DFT results

* CoPtFe (space group Imm2): PET-OMat-S (machine-learned potential) volume 12.0 Å³/atom
* Cd3Sc3P3SeS2 (space group Cm): HSE06 volume 26.2 Å³/atom
* orthorhombic NbMoPt4 (space group No. 47): PET-MAD-S 1.6 (machine-learned potential) shear modulus (Hill average) 116.6 GPa, Young's modulus (Hill average) 298.4 GPa, Poisson's ratio (Hill average) 0.279, longitudinal speed of sound in a polycrystal 4.694 km/s, transverse speed of sound in a polycrystal 2.598 km/s, elastic Debye temperature 345.5 K
* In3GaSb4 (space group Amm2): mBEEF (remark: doubtful: it includes the strain energy of another functional's geometry) energy of formation -0.18 eV/atom
* tetragonal K2BaTa2O7 (space group No. 139), under an applied pressure of 4 GPa: MACE-MPA-0 (machine-learned potential) volume 14.8 Å³/atom
* Hf4CN3 (space group Pmmm): r²SCAN elastic Debye temperature 536.6 K
* Heusler NbCo2Al (space group No. 225), [001], [110] shear strain component = +4.5%: GGA-PBEsol (remark: without LO-TO splitting) top optical phonon 344 cm-1
* rhombohedral Zr2VMo2 (space group No. 166): r2SCAN+SOC density of states within about 0.2 eV of the Fermi level 1.101 states/eV per atom
* Ni3In2Se2 (space group R-3m), at 8 GPa: PBEsol+DMFT largest lasting moment of a d shell in the paramagnet 0.057 μB, largest instantaneous moment of a d shell 0.971 μB, mass enhancement of the quasiparticles 1.251
* orthorhombic VGa (space group No. 63): CHGNet 0.3.0 (machine-learned potential) volume 14.3 Å³/atom
* monoclinic TiSnTe2Se2 (space group No. 5): MACE-MPA-0 (machine-learned potential) highest zone-centre vibration of the computed cell 272.5 cm⁻¹
* tetragonal Fe6PbSi (space group No. 123): SOGGA11 net moment 1.50 μB/atom
* Zr2Pt2SnSi (space group R3m): r²SCAN mean electron mass 0.97 m_e
* cubic SrHe2TiF6 (space group No. 225), lattice fixed to that of CaHe2TiF6: HSE06 calculated smallest direct gap 7.567 eV
* trigonal CdMg2S3 (space group No. 156): r²SCAN lattice constant a 4.055 Å, lattice constant c 9.931 Å, density 3.019 g/cm³, mean distance to the nearest neighbour 2.464 Å, mean distance from S to its 4 nearest neighbours 2.484 Å
* tetragonal Ba2HfS2Te2 (space group No. 139): GGA-PBEsol (remark: doubtful: the gap is so narrow that the bands may be crossed or inverted) calculated band gap 0.03 eV
* Rb2NaRhI2Br4 (space group C2/m): LDA energy of formation -1.40 eV/atom
* monoclinic K2AuAgS2 (space group No. 12): r²SCAN (remark: without LO-TO splitting) top optical phonon 348 cm-1
* monoclinic TiSn2Se6 (space group No. 12), biaxial ε∥ = -1%, (001) plane: r2SCAN+rVV10 volume 24.9 Å³/atom
* tetragonal LiIn3Mn4Sn4 (space group No. 107): r²SCAN density 6.682 g/cm³, mean distance to the nearest neighbour 2.832 Å, lattice constant a 6.309 Å, lattice constant c 13.06 Å, mean distance from In to its 9 nearest neighbours 3.035 Å, mean distance from Li to its 9 nearest neighbours 3.035 Å
* hexagonal MoCo5 (space group No. 189): r²SCAN (remark: doubtful) density 9.552 g/cm³, mean distance to the nearest neighbour 2.485 Å, lattice constant a 4.373 Å, lattice constant c 4.100 Å, mean distance from the Mo site to its 12 nearest neighbours 2.541 Å
* hexagonal RbBrCl2 (space group No. 194): PBEsol+D4 (remark: doubtful) hole mass (harmonic mean over directions) 2.143 m_e
* La4Pt4SbP3 (space group Imm2): HSE06 volume 22.1 Å³/atom
* InAlBP3 (space group Pmn21): LDA calculated smallest direct gap 0.302 eV